DFT results

We ran LAK on r2SCAN geometries on an O atom (bonded to 1 In and 2 Ga; 2.71 Å from the defect) at an O vacancy with one H 2.3 Å away (charge -1; as H on metal; the missing O was bonded to 2 In and 2 Ga; the metals nearest to the vacant site are In at 1.8 Å, Ga at 2.2 Å, In at 2.4 Å, Ga at 2.4 Å and In at 2.8 Å) in amorphous 3:2:1 indium-gallium-zinc oxide (remark: such values missed their lab check; a learned potential made the glass; metals trap two of the electrons, and in HSE06 such forms are almost never as stable as charge +1) and found that its ¹⁷O C_Q is 5.00 MHz.

We ran rev-vdW-DF2 on Al(CH3CH(CH2)CH3)3 adsorbed on Al-terminated θ-CuAl2(001) precovered with 1.6 dmap per nm² (1.83 nm² cell, dmap: 1-dimethylamino-2-propoxide) (remark: the layer rearranges into a higher form than its reference, and a lower one may exist; an adsorbed state may be short-lived; it may split as it lands) and found that its shortest adsorbate-surface Al-Al bond length is 2.79 angstrom.

We ran r2SCAN on r2SCAN+rVV10 geometries on a surface Si atom (bonded to F and 2 Si, and to C of the adsorbate; 1.3 Å below the adsorbate-free surface's top heavy atom) beside reacted hexafluoroacetylacetone (enol) (inserted into a surface Si-Si bond) on Si(100)-(2×1), with one F on each dimer atom (coverage 0.85 per nm²) (remark: other products may be lower) and found that its Si Bader charge (ground state) is 1.44 e and its net Bader charge of the core-ionized silicon atom, core-hole charge included is 0.39 e.

When the (S_N–V_N) defect complex in wurtzite AlN (minimum-energy configuration at every charge state) is calculated with HSE (remark: not checked against measurements), the ΔV_rel (q = +1, EF = EV) is 11.9 Å³, the Ω_rel for q = +1 with EF at the conduction-band minimum is 18.9 Å³, the strain derivative of the defect formation energy, dE_f/dε, for biaxial tension in the (001) plane, q = +1, EF at the VBM is -117 meV/%, the lowest slope of formation energy vs. tensile strain among defect orientations, uniaxial stress along [100], charge +1, Fermi level at the valence band maximum is -80 meV/% and the maximum strain derivative of the defect formation energy over orientations, uniaxial tension along [100], charge state +1, Fermi level at the VBM is -4 meV/%.

We ran PW6B95-D3(BJ)//ωB97X-D3(BJ) on gas-phase NH3 activation by RuH2(PF3)3 through oxidative addition to yield RuH3(NH2)(PF3)3 (remark: the same calculation in ωB97M-V missed its lab check on transition metals' reaction enthalpies; a species has a lower, rearranged form; a species is a high-lying triplet, not what would really form) and found that its ΔrH(298 K) is 270.4 kJ mol⁻¹.

We ran r2SCAN+rVV10 on the etch step (*Ge)2(*GeH)SiH + HCl(g) → (*Ge)(*GeH)SiHCl + *GeH (HCl breaking the Si-Ge back bond) on dimerized Si0.5Ge0.5(100)-(2×1) with all dimer atoms singly capped by hydrogen (at the Si atom initially bonded to one H (1.49 Å) and three Ge (2.38, 2.39, 2.45 Å), 2.38 Å bond cleaved, 1.22 nm² surface cell) (remark: one random arrangement of the alloy) and found that its new Si-Cl bond length in the product is 2.08 angstrom and its new Ge-H bond length in the product is 1.54 angstrom.

When SiH2F adsorbed on Pt(111) is calculated with r2SCAN+rVV10//rev-vdW-DF2 (remark: the same calculation in rev-vdW-DF2 missed its lab check), the formation energy referenced to gas-phase HF, SiH4 and H2 is -2.70 eV.

When monoclinic (P21/c) HfO2 with Gd on 6.25% of the cation sites and compensating vacancies on 1.56% of the O sites (clamped to the polar phase's (111) plane at -1% biaxial strain, in its own lowest orientation, one quasi-random Hf30Gd2O63 cell) is calculated with r2SCAN+rVV10 (remark: not checked against measurements; the monoclinic phase is strongly distorted), the energy referenced to the polar Pca21 film is 25.3 meV per formula unit.

When an O atom (bonded to 4 In at 2.11 to 2.52 Å) in amorphous In-Ga oxide (In:Ga = 2:1) (defect-free, quenched sample 3) is calculated with LAK on r2SCAN geometries (remark: such values missed their lab check; a learned potential made the glass), the ¹⁷O C_Q is -3.37 MHz.

We ran r2SCAN on r2SCAN+rVV10 geometries on an O atom (in C4H10AlO4; bonded to H and O; accepting an H bond from O, donating an H bond to O) of the adsorbed product of the step O-AlMe(OiPr)* + O3 → O-AlMe(OCMe2-OOOH)* (earlier: AlMe2(OiPr) monomer binds at O-H and loses Me as CH4) on hydroxylated alpha-phase Al2O3 (0001) with 15.3 × 10¹⁴ bridging OH groups per cm² (surface coverage 0.73 nm⁻²) (remark: the product may have lower forms) and found that its O Bader charge (ground state) is -0.64 e.

We ran r²SCAN on an O atom (bonded to 1 In and 2 Ga; 2.88 Å from the defect) at interstitial H (charge -1; as H on metal; nearest metals Ga at 1.6 Å, Zn at 2.2 Å, Zn at 2.6 Å, Ga at 3.1 Å and Ga at 3.2 Å) in amorphous In-Ga-Zn oxide (In:Ga:Zn = 1:2:1) (remark: such values missed their lab check; a learned potential made the glass; usually not the lowest form at this charge; includes a lasting rearrangement of the glass) and found that its ¹⁷O C_Q is 5.90 MHz and its η (EFG) is 0.25.

We ran LAK on r2SCAN geometries on an O atom (bonded to 2 Ga and 2 Zn; 2.91 Å from the defect) at an O vacancy holding two H (charge +2; as one H on metal and a hydroxyl; the missing O was bonded to 2 Ga and 1 Zn; nearest metals Ga at 1.9 Å, Ga at 1.9 Å, Ga at 2.9 Å, Zn at 3.0 Å and Zn at 3.3 Å) in amorphous Ga-Zn oxide (Ga:Zn = 1:2) (remark: such values missed their lab check; a learned potential made the glass) and found that its ¹⁷O C_Q is 2.33 MHz.

When S at the Σ11 (113)[1-10] symmetric tilt grain boundary of fcc Au (solute coverage of one atom per 0.71 nm²) is calculated with r²SCAN (remark: only its sign was checked against measurements), the Δ(2γ_int) per solute atom in the Rice-Wang model, solute at its most stable site on either fracture surface (negative = embrittling) is -1.67 eV and the change in the Griffith work of interfacial separation due to the solute (most stable site on either fracture surface) is -0.38 J/m^2.

We ran ωB97M-V/C-PCM//B3LYP-D4 on the GeH(SiH3)2-SiH3 + ClO⁻ reaction in aqueous solution (Ge–Si bond oxidation, SiGe cluster model) (3 more waters included explicitly, 1 mol dm⁻³ etchant, oxidation proceeds stepwise) (remark: this method missed its lab check; only the oxidant's O transfer was searched, and its Cl transfer may be much faster; ωB97M-V's barriers for Ge and SiGe are far above those from measured etch rates) and found that its free energy of activation ΔG_act (25 °C, max. rise from reactants or any prior minimum) is 50.8 kJ mol⁻¹ and its log10 of the per-bond transition state theory rate in s⁻¹ at 25 °C in 1 M etchant is 3.9.

We ran PBEsol on r2SCAN geometries on one extra Y atom in porous carbon-doped silicon oxide (SiCOH) with two methyl groups for each three Si (charge q = +1, EF − E_VBM = Eg/2, mean of the per-cell minimum-energy sites) (remark: not checked against measurements; the glass is a bond-switching model) and found that its solution energy referenced to bulk Y is -0.95 eV and its solution energy relative to a free Y atom is -5.56 eV.

We ran RPBE//rev-vdW-DF2 on the reaction CoO(iPr-amd)* → Co(iPr-amd)* + O* on Co(0001) (iPr-amd: N,N'-diisopropylacetamidinate) (remark: the barrier may be far too high, as the path may not begin at the reactant's lowest pose) and found that its forward barrier Ea,fwd, referenced to the adsorbed reactant is 0.35 eV.

We ran PBEsol on HSE06 geometries on O on As's site next to Se on As's site in zinc-blende GaAs in F-43m (charge +1, spin 1/2, about Cs symmetry, nucleus: Ga with 4 As at 2.44 to 2.46 Å, 4.09 Å from the atom with the most spin, mean of 2 alike) (remark: this charge is never the stable one; the isotropic part lacks core polarization) and found that its gallium-69 contact hyperfine constant is 88.9 MHz and its anisotropic part (A∥ − a_iso)/2 of the ⁶⁹Ga hyperfine interaction is 5.72 MHz.

We ran GGA-PBEsol on Sb at the [1-210](10-11) STGB in hcp Ru (tilt axis [1-210], boundary plane (10-11)) (solute coverage of one atom per 0.66 nm²) (remark: the same calculation in r2SCAN missed its lab check) and found that its ΔE_seg for the most stable segregation site, bulk Ru substitutional reference (negative = attractive) is -0.33 eV.

We ran r2SCAN+rVV10//rev-vdW-DF2 on the reaction SiH2Cl2* → SiHCl2* + H* on Co/Si-terminated CoSi(100) precovered with 3.2 Me-amd per nm² (1.56 nm² cell, Me-amd: N,N'-dimethylacetamidinate) (remark: the same calculation in rev-vdW-DF2 missed its lab check on clean surfaces' barriers; it may split as it lands; the layer has a lower arrangement that the search missed; only an estimate, as no saddle converged; the slab's lower magnetic state isn't used; the top lies below the separated reactants or products) and found that its forward barrier Ea,fwd, referenced to the adsorbed reactant is -0.28 eV.

When the band of the Si-O stretch of OH bonded to Hf and Si (one mode per cell) at the reacting site after the step Hf-O-H* + SiH(NMe2)3 → Hf-O-SiH(NMe2)2* + HNMe2 (earlier: HfCl4 binds at O-H and loses Cl as HCl, then H2O replaces the grafted group's Cl with OH, releasing HCl (three times)) on low-cristobalite SiO2(101) (single-silanol coverage: 4.9 nm⁻²) (1.6 nm² supercell) is calculated with rev-vdW-DF2 (remark: such values missed their lab check in r2SCAN+rVV10; the product may have lower forms), the harm. freq. is 816 cm-1.

When Ru solute atom in the Σ9 (114)/[1-10] symmetric tilt GB of face-centred cubic Rh (solute coverage of one atom per 1.23 nm²) is calculated with RPBE (remark: the same calculation in r2SCAN missed its lab check), the ΔE_seg for the most stable segregation site, bulk Rh substitutional reference (negative = attractive) is -0.04 eV.

When the aqueous complexation of [Co(C2O4)(H2O)4]⁺ by C2O4²⁻ yielding [Co(C2O4)2(H2O)2]⁻ + 2 H2O (ligand, in any protonation state: oxalate) is calculated with PBE0-D3(BJ)/SMD//B3LYP-D4 with 12 explicit outer waters (remark: the same calculation in ωB97M-V/SMD missed its lab check; the method's mean absolute error on like measurements is 3.3 log units), the base-10 logarithm of the binding constant K at 25 °C is 14.2.

When a Ca_Zr center in ZrB2 in P6/mmm is calculated with PBEsol on r2SCAN geometries (remark: not checked against measurements; may not be converged with the cell's size), the heat of solution of calcium (references: bulk Ca and bulk Zr) is 2.68 eV.

We ran HISS on H interstitial near the Ge(110) interface with GeO2 (amorphous GeO2 layer, 5.6 Å away from interface 2, bonded to 1 oxygen atom(s) when the charge is +1 and 1 when it is -1) (remark: one site in one model; its rebonding leaves an atom further out short of a bond; the H stays a proton, with its electrons on the stack's own atoms; the same calculation in HSE06 missed its lab check) and found that its spacing of the (q/q−1) and (q+1/q) charge transition levels, U_eff = ε(q/q−1) − ε(q+1/q), at q = 0 is -0.40 eV.